Calculated properties

Within r²SCAN+rVV10//rev-vdW-DF2, the reaction Ti(CH3CH(CH3)O)4(NH)* → Ti(CH3CH(CH3)OH)(CH3CH(CH3)O)3N* on N/Ti-terminated TiN(100) (remark: the same calculation in rev-vdW-DF2 missed its lab check) is found to have an activation barrier relative to the adsorbed reactant of 1.47 eV.

decomposition of adsorbed Ir(CH2CHCH2)(CO)2 to adsorbed Ir(CH2CHCH2)(CO) and adsorbed CO on the Ir(211) surface was studied in optB88-vdW//rev-vdW-DF2 (remark: the same calculation in rev-vdW-DF2 missed its lab check), where its activation barrier relative to the adsorbed reactant equals 0.03 eV.

Within r²SCAN+rVV10//rev-vdW-DF2, the reaction Al(CH3)* → Al* + CH3* on Mo(110) (remark: the same calculation in rev-vdW-DF2 missed its lab check; the saddle is mainly another motion than the bond's breaking) is found to have an activation barrier relative to the adsorbed reactant of 0.69 eV.

the reaction SiCl2* → SiCl* + Cl* on Si-terminated NiSi2(111) was studied in RPBE//rev-vdW-DF2, where its activation barrier relative to the adsorbed reactant equals 0.22 eV and its ETS relative to the gas-phase reactant equals -0.97 eV.

decomposition of adsorbed CHC(O)O to adsorbed CO2 and adsorbed CH on the Rh(111) surface was studied in r²SCAN+rVV10//rev-vdW-DF2 (remark: the same calculation in rev-vdW-DF2 missed its lab check; the slab's lower magnetic state isn't used), where its activation barrier relative to the adsorbed reactant equals 0.36 eV.

Within rev-vdW-DF2, the reaction Ru(CH2CHCHCH2)(PhEt)* → Ru(cyclo[C(CHCH3)CHCHCHCHCH])(CH2CHCHCH2)* + H* on Ru(0001) precovered with 3.8 NH per nm² (1.59 nm² cell, PhEt: ethylbenzene) (remark: this method missed its lab check on clean surfaces' barriers) is found to have an activation barrier relative to the adsorbed reactant of 0.07 eV, an ETS relative to the gas-phase reactant of -2.04 eV and a TS energy shift, covered minus clean surface, gas-referenced of 0.89 eV.

the reaction CuO(hfac)* → Cu(hfac)* + O* on Cu(111) (hfac: hexafluoroacetylacetonate) was studied in r²SCAN+rVV10//rev-vdW-DF2 (remark: the same calculation in rev-vdW-DF2 missed its lab check), where its activation barrier relative to the adsorbed reactant equals 0.49 eV.

Within optB88-vdW//rev-vdW-DF2, the reaction OH* → H* + O* on Al-terminated RuAl(100) precovered with 20.5 O per nm² (simulation cell of 1.07 nm² in the surface plane) (remark: the same calculation in rev-vdW-DF2 missed its lab check on clean surfaces' barriers; the surface itself rearranges; the layer rearranges into a higher form than its reference, and a lower one may exist; an adsorbed state may be short-lived; the layer has a lower arrangement that the search missed; the barrier may be too high, as the path starts above the reactants' lowest state; the saddle has no imaginary mode on a rigid slab; may include a further rebuilding of the surface) is found to have an activation barrier relative to the adsorbed reactant of 2.84 eV.